{"compound": "Sn4Cd3PbSe2Te6", "space_group": "Pm", "method": "PET-OMAD-S (machine-learned potential)", "remark": "without LO-TO splitting", "highest optical phonon frequency at Γ [cm⁻¹]": 138}
{"compound": "Sr2IrH5", "space_group": "I4mm", "method": "DFT-LDA", "remark": "without LO-TO splitting", "highest optical phonon frequency at Γ [cm⁻¹]": 1972}
{"compound": "Ba4SbAsBr2", "space_group": "I-4m2", "method": "GGA-PBEsol", "remark": "without LO-TO splitting", "highest optical phonon frequency at Γ [cm⁻¹]": 138}
{"compound": "MgCdSn2Sb4", "space_group": "I-4", "method": "PET-OMAD-S (machine-learned potential)", "remark": "without LO-TO splitting", "highest optical phonon frequency at Γ [cm⁻¹]": 257}
{"compound": "HgNiC4N4S4", "space_group": "I-4", "method": "MACE-MPA-0 (machine-learned potential)", "remark": "without LO-TO splitting", "highest optical phonon frequency at Γ [cm⁻¹]": 2152}
{"compound": "Ga4PAsBiSb", "space_group": "Pm", "method": "PET-MAD-S 1.6 (machine-learned potential)", "remark": "without LO-TO splitting", "highest optical phonon frequency at Γ [cm⁻¹]": 340}
{"compound": "Co2Cu2Ni3", "space_group": "Cm", "method": "EAM (force field)", "remark": "without LO-TO splitting", "highest optical phonon frequency at Γ [cm⁻¹]": 288}
{"compound": "PtCo3Al", "space_group": "Imm2", "method": "EAM (force field)", "remark": "doubtful: it relaxed to a cell whose proportions differ from the given one's by over 8%; without LO-TO splitting", "highest optical phonon frequency at Γ [cm⁻¹]": 300}